{"compound": "[Ru(C2H4NO2)2(H2O)2]⁰(aq)", "system": "octahedral, singlet, ligand bound by 2 amine N and 2 carboxyl O; ligand, in any protonation state: glycinate", "method": "ωB97M-V/SMD//B3LYP-D4 with no outer waters", "lowest Ru–N_amine Wiberg bond index": 0.38, "maximum Ru–N_amine Wiberg bond order to the ligand": 0.43, "lowest ruthenium–carboxyl oxygen Wiberg bond order": 0.30, "Ru–O(ligand carboxyl) Wiberg bond order (max.)": 0.36, "lowest Ru–OH2 Wiberg bond index": 0.22, "highest Wiberg bond index (WBI) between Ru and a coordinated water molecule": 0.24}